First-principles data

## Hf4AgZnAl6 (space group C2/m)
revTPSS results
remark: doubtful: it includes the strain energy of another functional's geometry
formation energy: -0.4 eV per atom

## Na4Au2CSe (space group Amm2), P dopant on a Se site, 1/4 substitution
PBEsol results
lattice constant a: 6.189 Å
lattice constant b: 8.588 Å
lattice constant c: 6.219 Å
mean distance from the doped site to its 6 nearest neighbours: 2.739 Å
change in volume per atom: 2.636 %